Computed values

Formula & Space group & Theory & Result & measured \\
\hline
tetragonal La$_2$Ni$_2$O$_5$ & P4$_2$/m & PET-MAD-S 1.6 (machine-learned potential) & single-crystal elastic constant C44 46.33 GPa; Poisson's ratio from the Hill-averaged bulk and shear moduli 0.318; polycrystalline longitudinal sound velocity 5.584 km s⁻¹; polycrystalline shear wave velocity 2.887 km s⁻¹; Debye characteristic temperature from elastic data 408.3 K & - \\
Sc3Rh2Ag & P4/mmm & PET-OMat-S (machine-learned potential) & single-crystal elastic constant C44 49.05 GPa; Poisson's ratio from the Hill-averaged bulk and shear moduli 0.307; polycrystalline longitudinal sound velocity 4.981 km s⁻¹; polycrystalline shear wave velocity 2.627 km s⁻¹; Debye characteristic temperature from elastic data 333.5 K & - \\
BaInTeO6 & P312 & MACE-MPA-0 (machine-learned potential) & single-crystal elastic constant C44 17.51 GPa; Poisson's ratio from the Hill-averaged bulk and shear moduli 0.353; polycrystalline longitudinal sound velocity 4.249 km s⁻¹; polycrystalline shear wave velocity 2.027 km s⁻¹; Debye characteristic temperature from elastic data 262.2 K & - \\
tetragonal BaSe$_2$Zn & P4$_2$/m & r²SCAN & single-crystal elastic constant C44 16.32 GPa; Poisson's ratio from the Hill-averaged bulk and shear moduli 0.288; polycrystalline longitudinal sound velocity 3.213 km s⁻¹; polycrystalline shear wave velocity 1.754 km s⁻¹; Debye characteristic temperature from elastic data 176.8 K & - \\
hexagonal Ca$_2$Pd$_3$Sb & P6$_3$/mmc & PET-OMat-S (machine-learned potential) & single-crystal elastic constant C44 21.85 GPa; Poisson's ratio from the Hill-averaged bulk and shear moduli 0.322; polycrystalline longitudinal sound velocity 4.185 km s⁻¹; polycrystalline shear wave velocity 2.142 km s⁻¹; Debye characteristic temperature from elastic data 260.5 K & - \\
tetragonal CoCuNi$_4$ & P4/mmm & SevenNet-l3i5 (machine-learned potential) & single-crystal elastic constant C44 116.1 GPa; Poisson's ratio from the Hill-averaged bulk and shear moduli 0.323; polycrystalline longitudinal sound velocity 5.879 km s⁻¹; polycrystalline shear wave velocity 3.009 km s⁻¹; Debye characteristic temperature from elastic data 453.4 K & - \\
hexagonal AlPdTi & P6$_3$/mmc & MACE-MPA-0 (machine-learned potential) & single-crystal elastic constant C44 30.49 GPa; Poisson's ratio from the Hill-averaged bulk and shear moduli 0.339; polycrystalline longitudinal sound velocity 5.409 km s⁻¹; polycrystalline shear wave velocity 2.671 km s⁻¹; Debye characteristic temperature from elastic data 358.9 K & - \\
rhombohedral lanthanum oxide & R-3c & MACE-MPA-0 (machine-learned potential) & single-crystal elastic constant C44 35.20 GPa; Poisson's ratio from the Hill-averaged bulk and shear moduli 0.331; polycrystalline longitudinal sound velocity 4.960 km s⁻¹; polycrystalline shear wave velocity 2.491 km s⁻¹; Debye characteristic temperature from elastic data 318.3 K & La2O3 (P-3m1): Debye temperature = 433 K \\
trigonal GdLa$_2$O$_3$ & P-3m1 & SevenNet-l3i5 (machine-learned potential) & single-crystal elastic constant C44 59.22 GPa; Poisson's ratio from the Hill-averaged bulk and shear moduli 0.325; polycrystalline longitudinal sound velocity 5.165 km s⁻¹; polycrystalline shear wave velocity 2.628 km s⁻¹; Debye characteristic temperature from elastic data 344.4 K & - \\
trigonal Cr$_3$Mo$_5$N$_8$ & P3m1 & PET-OMat-S (machine-learned potential) & single-crystal elastic constant C44 192.4 GPa; Poisson's ratio from the Hill-averaged bulk and shear moduli 0.236 & - \\
trigonal BiNiTe & P3m1 & SevenNet-l3i5 (machine-learned potential) & single-crystal elastic constant C44 6.99 GPa; Poisson's ratio from the Hill-averaged bulk and shear moduli 0.383; polycrystalline longitudinal sound velocity 2.499 km s⁻¹; polycrystalline shear wave velocity 1.088 km s⁻¹; Debye characteristic temperature from elastic data 126.0 K & - \\
tetragonal AuBa$_2$GeIr & P4/nmm & GGA-PBEsol & single-crystal elastic constant C44 5.63 GPa; Poisson's ratio from the Hill-averaged bulk and shear moduli 0.324 & - \\
hexagonal BaMo$_3$Te$_3$ & P6$_3$/m & PET-MAD-S 1.6 (machine-learned potential) & single-crystal elastic constant C44 30.76 GPa; Poisson's ratio from the Hill-averaged bulk and shear moduli 0.263; polycrystalline longitudinal sound velocity 3.259 km s⁻¹; polycrystalline shear wave velocity 1.849 km s⁻¹; Debye characteristic temperature from elastic data 205.0 K & - \\
Zr2NiAu3Al2 & P3m1 & MACE-MPA-0 (machine-learned potential) & single-crystal elastic constant C44 63.05 GPa; Poisson's ratio from the Hill-averaged bulk and shear moduli 0.316 & - \\
trigonal Ga$_6$Hf$_{10}$N & P-31m & MACE-MPA-0 (machine-learned potential) & single-crystal elastic constant C44 76.05 GPa; Poisson's ratio from the Hill-averaged bulk and shear moduli 0.240; polycrystalline longitudinal sound velocity 4.325 km s⁻¹; polycrystalline shear wave velocity 2.530 km s⁻¹; Debye characteristic temperature from elastic data 318.1 K & - \\
tetragonal Pt$_5$Rh & P4/mmm & PET-MAD-S 1.6 (machine-learned potential) & single-crystal elastic constant C44 48.64 GPa; Poisson's ratio from the Hill-averaged bulk and shear moduli 0.399; polycrystalline longitudinal sound velocity 3.799 km s⁻¹; polycrystalline shear wave velocity 1.555 km s⁻¹; Debye characteristic temperature from elastic data 211.9 K & - \\
trigonal Cl$_6$NaRb$_2$Rh & P-3m1 & PET-OMat-S (machine-learned potential) & single-crystal elastic constant C44 0.86 GPa; Poisson's ratio from the Hill-averaged bulk and shear moduli 0.324; polycrystalline longitudinal sound velocity 2.101 km s⁻¹; polycrystalline shear wave velocity 1.072 km s⁻¹; Debye characteristic temperature from elastic data 114.8 K & - \\
tetragonal AgS$_4$TlZn$_2$ & I-42m & MACE-MPA-0 (machine-learned potential) & single-crystal elastic constant C44 26.86 GPa; maximum phonon frequency at Γ (simulation cell) 282.4 cm^-1; Poisson's ratio from the Hill-averaged bulk and shear moduli 0.344; polycrystalline longitudinal sound velocity 3.967 km s⁻¹; polycrystalline shear wave velocity 1.935 km s⁻¹; Debye characteristic temperature from elastic data 227.5 K & - \\
Ruddlesden-Popper Cd$_2$Cl$_7$Rb$_3$ & - & SevenNet-l3i5 (machine-learned potential) & single-crystal elastic constant C44 6.01 GPa; Poisson's ratio from the Hill-averaged bulk and shear moduli 0.314; polycrystalline longitudinal sound velocity 3.169 km s⁻¹; polycrystalline shear wave velocity 1.649 km s⁻¹; Debye characteristic temperature from elastic data 174.0 K & - \\
rhombohedral La$_2$RhSe & R-3m & PET-OMat-S (machine-learned potential) & single-crystal elastic constant C44 27.68 GPa; Poisson's ratio from the Hill-averaged bulk and shear moduli 0.316; polycrystalline longitudinal sound velocity 3.748 km s⁻¹; polycrystalline shear wave velocity 1.945 km s⁻¹; Debye characteristic temperature from elastic data 213.6 K & - \\
Fe4PdPt4 & I4/mmm & EAM (force field) & single-crystal elastic constant C44 93.68 GPa; maximum phonon frequency at Γ (simulation cell) 280.0 cm^-1; formation energy referenced to the I4/mmm phases of Fe$_4$Pd$_5$ and Fe$_4$Pt$_5$ 9.211 meV atom⁻¹; Poisson's ratio from the Hill-averaged bulk and shear moduli 0.373; polycrystalline longitudinal sound velocity 4.380 km s⁻¹; polycrystalline shear wave velocity 1.972 km s⁻¹ & - \\
CaYSe2 & P4/mmm & MACE-MPA-0 (machine-learned potential) & single-crystal elastic constant C44 28.54 GPa; Poisson's ratio from the Hill-averaged bulk and shear moduli 0.240 & - \\
tetragonal Al$_3$CuFe$_2$ & P4/mmm & MACE-MPA-0 (machine-learned potential) & single-crystal elastic constant C44 117.4 GPa; Poisson's ratio from the Hill-averaged bulk and shear moduli 0.269; polycrystalline longitudinal sound velocity 6.570 km s⁻¹; polycrystalline shear wave velocity 3.692 km s⁻¹; Debye characteristic temperature from elastic data 533.4 K & - \\
Cs2YbCl4 & I4/mmm & r²SCAN & single-crystal elastic constant C44 5.24 GPa; Poisson's ratio from the Hill-averaged bulk and shear moduli 0.300; polycrystalline longitudinal sound velocity 3.005 km s⁻¹; polycrystalline shear wave velocity 1.606 km s⁻¹; Debye characteristic temperature from elastic data 163.6 K & - \\